Computed values

Calculations on a (100)-oriented surface of ordered GaAs0.25P0.75 (space group P-43m) with the study of adsorption in HSE06 (starting from r2SCAN's structures) yield an energy of adsorption of CO from the Heyd–Scuseria–Ernzerhof (HSE06) functional of -0.23 eV.
Calculations on the (001) surface of CuHgTe2 (space group I-42d) with r2SCAN+rVV10 yield a work function Φ of 5.1 eV.
With HSE06, we obtain for Pb2UTeO8 (space group P21/c) a computed smallest valence-to-conduction band separation at the same k-point of 3.43 eV.
With r2SCAN, against HSE06's band edges, we obtain for Al at an interstitial site in Bi3ScO6 (space group R-3) an energy separation between the deepest defect level and the nearest band edge of 0.96 eV.
Calculations on MnSc16Ge15O56 (space group R-3m) with r²SCAN yield a computed VBM–CBM gap of 3.2 eV.
With r²SCAN, we obtain for B2 LiPd a D_calc of 7.26 g/cm^3, an E_coh of 3.23 eV atom⁻¹ and a DOS(E_F) of 0.285 per eV per atom.
With r2SCAN+rVV10, we obtain for Zn2As2O7 (space group C2/c) a volume of 12 Å^3/atom.
Calculations on Tl4CdI6 (space group P4/mnc) with HSE06 yield a computed smallest valence-to-conduction band separation at the same k-point of 2.62 eV and a computed band gap with SOC of 2.25 eV. When it is measured, the band gap is 2.8 eV and the band gap is 2.8 eV (direct).
With r²SCAN, we obtain for Fe2C (space group Pnnm) a formation energy per atom of 0.2 eV atom⁻¹. Measurements on Fe2C (phase not stated) find a formation enthalpy of 20.6 kJ/mol (298 K).
With HSE06, we obtain for Sr4Cu2O7 (space group Cmmm) a computed smallest valence-to-conduction band separation at the same k-point of 2.06 eV and a computed band gap with SOC of 1.90 eV.
With r2SCAN+rVV10, we obtain for Ga4TeSe3 (space group Cm) a K_0 of 29 GPa.
Calculations on Cs4ZrTe4 (space group P-1) with r2SCAN+rVV10 yield a K_0 of 11 GPa.
Calculations on Cs24Cr7WO28 (space group P1) with HSE06 yield a formation energy per atom of -1.7 eV atom⁻¹.
With HSE06, we obtain for rhombohedral LaAlO3 a computed VBM–CBM gap of 5.3 eV. Measurements on it find a band gap of 5.6 eV (perovskite).
Calculations on LiCd2InTe4 (space group I-42m) with r2SCAN+rVV10 yield a formation energy per atom of -0.6 eV atom⁻¹.
With r²SCAN, we obtain for Ca12PdV7O32 (space group P1) (remark: the magnetic order is undecided) a maximum magnetic moment on an individual atom of 0.25 μ_B, a magnetic polarization J of 0.02 T and an energy advantage of parallel spin alignment over the best alternative arrangement of 0.0 meV per magnetic atom.
With r²SCAN, we obtain for Sr3Si2 (space group P43212) a volume of 29 Å^3/atom.
Calculations on the (001) surface of HgNi2O4 (space group I41/amd) with r2SCAN+U+rVV10 yield a specific surface energy of 1.0 J/m^2.
With r²SCAN, we obtain for VFe6Ge (space group R-3m) a D_calc of 7.89 g/cm^3, an energy relative to the most stable decomposition products of 29 meV per atom, an E_coh of 4.65 eV atom⁻¹ and a DOS(E_F) of 0.56 per eV per atom.
With r2SCAN+rVV10, we obtain for Y3Au3Sb4 (space group I-43d) a D_calc of 9.30 g/cm^3, an energy relative to the most stable decomposition products of -51 meV per atom and an E_coh of 4.48 eV atom⁻¹. In experiments on Y3Au3Sb4 (I-43d), the density is 9.35 g/cm³ (directly measured density).
Calculations on a (100)-oriented surface of HfTaN3 (space group Pnma) with r²SCAN yield a specific surface energy of 1.3 J/m^2.
Calculations on Ge3AsTe4 (space group Imm2) with r2SCAN+rVV10 yield a formation energy per atom of 0.0 eV atom⁻¹.
With r2SCAN+rVV10, we obtain for Bi3Se2Br (space group Cmmm) a magnetic moment of 0.0 μB per atom.
Calculations on Nb3C2 (space group C2/m) with r²SCAN yield a D_calc of 7.67 g/cm^3, an E_coh of 7.51 eV atom⁻¹ and a DOS(E_F) of 0.514 per eV per atom.